DFT results

| Formula | Symmetry | Case | Functional | Result |
|---|---|---|---|---|
| Ti$_2$FeIr | P4/mmm | - | r²SCAN | density of states within about 0.4 eV of the Fermi level 0.574 states/eV per atom; spin polarisation near the Fermi level 28.89 %; largest spin moment on one atom 1.762 μB |
| CaLaBi6 | P4/mmm | As substituting for Bi (next to 8 Bi and 4 Ca), 1 in 24 | r²SCAN | density of states within about 0.4 eV of the Fermi level 0.527 states/eV per atom |